Calculated properties

According to r2SCAN on r2SCAN+rVV10 geometries, C2/m β-Ga<sub>2</sub>O<sub>3</sub> as a free-standing (100) film of 6 cation layers (indexed on a 12.2 × 3.0 × 5.8 Å cell, 2×1 cell, bare, doped with 1 In for Ga per 35 Å² cell, dopants in the outermost cation layer) (remark: not checked against measurements) has a solution energy (taking up bixbyite In2O3 and giving off β-Ga2O3) of -0.045 eV per In and a change in vacuum-level discontinuity on dopant incorporation (surface near the dopants minus remote surface) of -0.27 eV.

According to LDA on r2SCAN+rVV10 geometries, an M-phase (P21/c) ZrO<sub>2</sub> (001) film with 6 layers of metal ions and vacuum on both sides (2×1 cell, bare, doped with 2 In for Zr and 1 O vacancy per 54 Å² cell, dopants in the second cation layer) (remark: not checked against measurements) has an In solution energy with bixbyite In<sub>2</sub>O<sub>3</sub> as the In source and monoclinic ZrO<sub>2</sub> as the sink of 0.721 eV per In and a change in vacuum-level discontinuity on dopant incorporation (surface near the dopants minus remote surface) of -1.04 eV.

According to LDA on r2SCAN+rVV10 geometries, the 6-cation-layer rutile (P42/mnm) SnO<sub>2</sub>(110) slab in vacuum (2×1 cell, bare, doped with 2 In for Sn and 1 O vacancy per 43 Å² cell, dopants in the outermost cation layer) (remark: not checked against measurements) has a solution energy (taking up bixbyite In2O3 and giving off rutile SnO2) of 0.056 eV per In and a change in vacuum-level discontinuity on dopant incorporation (surface near the dopants minus remote surface) of -0.73 eV.